We ran DFT-r2SCAN on TaVCo (space group Imma) and found that its DOS at EF with SOC is 1.00 per eV per atom and its cohesive energy with SOC is 5.76 eV/atom.

When Os2GdGeSi (space group I4mm) is calculated with DFT-r2SCAN, the DOS at EF with SOC is 0.55 per eV per atom.

When Bi4Au2Rh (space group C2/m) is calculated with r2SCAN+rVV10, the DOS at EF with SOC is 0.44 per eV per atom.

We ran DFT-r2SCAN on Ga2Au7Sr2 (space group C2/m) and found that its DOS at EF with SOC is 0.38 per eV per atom.